Formula & System & Theory & Remark & Result \\
\hline
Sc(Me-amd)Cp2 adsorbed on Al/Sc-terminated Al3Sc(111) precovered with 2.0 (Cp) per nm² & 2.03 nm² cell, Me-amd: N,N'-dimethylacetamidinate & rev-vdW-DF2 & - & Bader charge on the adsorbate (net) -0.07 e; change in surface work function after adsorption -0.30 eV; top harmonic vibrational frequency of the adsorbed species 3149 cm^-1 \\
MoOCl$_{3}$(ads) on C$_{2}$H$_{5}$-precovered Mo(110) with a C$_{2}$H$_{5}$ areal density of 3.6 × 10^14 cm⁻² & supercell area of 1.12 nm² & rev-vdW-DF2 & it may split as it lands & Bader charge on the adsorbate (net) -1.99 e; change in surface work function after adsorption 0.88 eV; top harmonic vibrational frequency of the adsorbed species 463 cm^-1 \\
SiH$_{3}$SiHSiH$_{3}$ adsorbed on Si-terminated RhSi(011) (MnP type, axes b < a < c) carrying 8.8 preadsorbed Cl per nm² & supercell area of 1.58 nm² & rev-vdW-DF2 & an adsorbed state may be short-lived & Bader charge on the adsorbate (net) 0.75 e; change in surface work function after adsorption -0.40 eV; top harmonic vibrational frequency of the adsorbed species 2209 cm^-1 \\
SiH$_{3}$ adsorbate on Ru(0001) with a preadsorbed Me-amd density of 3.1 nm⁻² & 1.59 nm² cell, Me-amd: N,N'-dimethylacetamidinate & rev-vdW-DF2 & - & Bader charge on the adsorbate (net) 0.11 e; change in surface work function after adsorption 0.01 eV; top harmonic vibrational frequency of the adsorbed species 1990 cm^-1 \\
H* on F-precovered (12.3 nm⁻²) Ru/Si-terminated CsCl-type RuSi(110) & supercell area of 0.97 nm² & rev-vdW-DF2 & the surface itself rearranges; the layer rearranges into a lower form than its reference; an adsorbed state may be short-lived; the layer has a lower arrangement that the search missed; may include a further rebuilding of the surface & Bader charge on the adsorbate (net) -0.21 e; change in surface work function after adsorption -0.03 eV; top harmonic vibrational frequency of the adsorbed species 1033 cm^-1 \\
SiH$_{3}$SiHSiH$_{3}$/Mo$_{3}$Si(110) (Si-terminated, Si precoverage 8.9 nm⁻²) & supercell area of 1.35 nm² & rev-vdW-DF2 & - & Bader charge on the adsorbate (net) 0.17 e; change in surface work function after adsorption -0.27 eV; top harmonic vibrational frequency of the adsorbed species 2161 cm^-1 \\
Rh(CH$_{2}$CHCH$_{2}$)$_{3}$(ads) on CH$_{2}$CHCH$_{2}$-precovered Rh(111) with a CH$_{2}$CHCH$_{2}$ areal density of 1.9 × 10^14 cm⁻² & supercell area of 1.57 nm² & rev-vdW-DF2 & - & Bader charge on the adsorbate (net) -0.05 e; change in surface work function after adsorption -0.52 eV \\
Ni(PF$_{3}$)$_{4}$ adsorbed on (110)-oriented, Al/Ni-terminated NiAl after prior adsorption of 1.8 PF$_{3}$ per nm² & supercell area of 1.64 nm² & rev-vdW-DF2 & - & Bader charge on the adsorbate (net) -0.10 e; change in surface work function after adsorption -0.11 eV; top harmonic vibrational frequency of the adsorbed species 896 cm^-1 \\
CO adsorbed on (110)-oriented, Al/Co-terminated CoAl after prior adsorption of 6.6 AlCl per nm² & supercell area of 0.91 nm² & rev-vdW-DF2 & - & Bader charge on the adsorbate (net) -0.35 e; change in surface work function after adsorption 0.06 eV; top harmonic vibrational frequency of the adsorbed species 1929 cm^-1 \\
adsorbed Si$_{3}$H$_{8}$ on Si-terminated TaSi$_{2}$(10$\bar{1}$2) carrying 7.9 pre-adsorbed Cl per nm² & supercell area of 1.53 nm² & rev-vdW-DF2 & the surface itself rearranges; the layer rearranges into a lower form than its reference; an adsorbed state may be short-lived; it may split as it lands; may include a further rebuilding of the surface & Bader charge on the adsorbate (net) 0.02 e; change in surface work function after adsorption -0.03 eV; top harmonic vibrational frequency of the adsorbed species 2163 cm^-1 \\
atomic H adsorbed on Ir(211) precovered with 2.2 (Cp) per nm² & 1.82 nm² cell & rev-vdW-DF2 & - & Bader charge on the adsorbate (net) -0.14 e; change in surface work function after adsorption 0.05 eV; top harmonic vibrational frequency of the adsorbed species 2052 cm^-1 \\
PH$_{3}$ on 1 ML F-capped Si(111) (one F atop each top Si) & adsorbed without dissociation, 0.87/nm² & r²SCAN+rVV10 & an idealized termination & Bader charge on the adsorbate (net, positive for electron loss) 0.10 e; change in vacuum level on adsorption -0.47 eV \\
atomic Si adsorbed on Ni-terminated δ-Ni2Si(100) (axes b < a < c) precovered with 15.3 Si per nm² & supercell area of 1.05 nm² & rev-vdW-DF2 & - & Bader charge on the adsorbate (net) 0.09 e; change in surface work function after adsorption -0.17 eV; top harmonic vibrational frequency of the adsorbed species 294 cm^-1 \\
SiHN(C(CH3)(NCH3))(CH3) adsorbed on Co/Si-terminated CoSi2(110) & - & rev-vdW-DF2 & - & Bader charge on the adsorbate (net) -0.94 e; ΔΦ$_{ads}$ at an area of 1.21 nm² per adsorbate -0.77 eV; top harmonic vibrational frequency of the adsorbed species 3011 cm^-1 \\
SiI2OC(CH3)(CHC(CH3)(O)) adsorbed on Ni/Si-terminated NiSi(010) (axes b < a < c) & - & rev-vdW-DF2 & - & Bader charge on the adsorbate (net) -1.61 e; ΔΦ$_{ads}$ at an area of 1.73 nm² per adsorbate -0.54 eV; top harmonic vibrational frequency of the adsorbed species 3036 cm^-1 \\
adsorbed CH$_{3}$CH(CH$_{3}$)NC(CH$_{2}$)NC(CH$_{3}$)CH$_{3}$ on the Al/Cu-terminated (001) facet of the η2 phase of CuAl (lattice parameters a > c > b) & - & rev-vdW-DF2 & - & Bader charge on the adsorbate (net) -2.00 e; ΔΦ$_{ads}$ at an area of 1.48 nm² per adsorbate -0.20 eV; top harmonic vibrational frequency of the adsorbed species 3075 cm^-1 \\
Zr(CH$_{3}$NCH$_{2}$) adsorbed on Al-terminated D023-ZrAl$_{3}$(110) & - & rev-vdW-DF2 & - & Bader charge on the adsorbate (net) -0.48 e; ΔΦ$_{ads}$ at an area of 1.47 nm² per adsorbate -0.59 eV; top harmonic vibrational frequency of the adsorbed species 2987 cm^-1 \\
ZrCl$_{4}$ on O-precovered Pt(111) (quarter monolayer, fcc hollows, 2×2 periodicity) & adsorbed without dissociation, 0.94/nm² & r²SCAN+rVV10 & a bond of the surface opens & Bader charge on the adsorbate (net, positive for electron loss) 0.28 e; Φ(with adsorbate) − Φ(without adsorbate) 0.25 eV \\
adsorbed C$_{2}$H$_{4}$ on clean GaAs(110) & adsorbed without dissociation, 0.74/nm² & r²SCAN+rVV10 & - & Bader charge on the adsorbate (net, positive for electron loss) 0.04 e; change in vacuum level on adsorption -0.37 eV \\
acetylacetone (enol) adsorbed on GaN(0001), with three Cl for every four top Ga atoms & adsorbed without dissociation, 0.95/nm² & r²SCAN+rVV10 & the slab has an unscreened polarization field & Bader charge on the adsorbate (net, positive for electron loss) 0.00 e; change in vacuum level on adsorption -0.18 eV \\
adsorbed Mo(HBr)NBr$_{3}$ on β-phase Mo$_{2}$N(001) with a mixed Mo–N termination & - & rev-vdW-DF2 & some starts fell apart, so it may be short-lived & Bader charge on the adsorbate (net) -1.27 e; ΔΦ$_{ads}$ at an area of 1.08 nm² per adsorbate -0.17 eV; top harmonic vibrational frequency of the adsorbed species 2427 cm^-1 \\
Si$_{2}$Cl$_{6}$ on the fluorinated rutile SnO$_{2}$(110) surface carrying 4.7 terminal and 4.7 bridging F atoms per nm² & adsorbed without dissociation, 0.78/nm² & r²SCAN+rVV10 & at best metastable, as a reacted form is lower in r2SCAN+rVV10 & Bader charge on the adsorbate (net, positive for electron loss) 0.08 e; change in vacuum level on adsorption -0.11 eV \\
Al(CH3)3 adsorbed on Al-terminated RuAl(100) precovered with 13.0 F per nm² & 1.07 nm² cell & rev-vdW-DF2 & the surface itself rearranges; the layer rearranges into a higher form than its reference, and a lower one may exist & Bader charge on the adsorbate (net) 0.17 e; change in surface work function after adsorption -1.57 eV; top harmonic vibrational frequency of the adsorbed species 3044 cm^-1 \\
InMe3 adsorbed on fluorinated hexagonal La2O3(0001), with 15.0 F per nm² & coverage 0.83 per nm², intact & r²SCAN+rVV10 & one of several forms of this termination; the surface is metastable, as it has a lower form & Bader charge on the adsorbate (net, positive for electron loss) 0.03 e; change in vacuum level on adsorption -0.03 eV \\
C adatom on Si-terminated NbSi$_{2}$(10$\bar{1}$2) at an Si precoverage of 13.7 nm⁻² & supercell area of 1.53 nm² & rev-vdW-DF2 & the layer has a lower arrangement that the search missed & Bader charge on the adsorbate (net) -2.62 e; change in surface work function after adsorption -0.05 eV; top harmonic vibrational frequency of the adsorbed species 738 cm^-1 \\
Al(CH3CH(CH2)CH3)3Cl adsorbed on Al/Cu-terminated θ-CuAl2(101) & - & rev-vdW-DF2 & - & Bader charge on the adsorbate (net) -0.91 e; ΔΦ$_{ads}$ at an area of 1.88 nm² per adsorbate 0.16 eV; top harmonic vibrational frequency of the adsorbed species 3000 cm^-1 \\
SiH$_{3}$CH$_{3}$* on Co–Si-terminated CoSi(100) with 1.9 preadsorbed Cp groups per nm² & supercell area of 1.56 nm² & rev-vdW-DF2 & it may split as it lands & Bader charge on the adsorbate (net) -0.07 e; change in surface work function after adsorption -0.03 eV; top harmonic vibrational frequency of the adsorbed species 3014 cm^-1 \\
cyclo[CCHCHCHCH] adsorbed on Al/Ir-terminated IrAl(110) precovered with 4.9 AlCl per nm² & supercell area of 1.02 nm² & rev-vdW-DF2 & the layer rearranges into a higher form than its reference, and a lower one may exist & Bader charge on the adsorbate (net) -0.73 e; change in surface work function after adsorption -0.26 eV; top harmonic vibrational frequency of the adsorbed species 3134 cm^-1 \\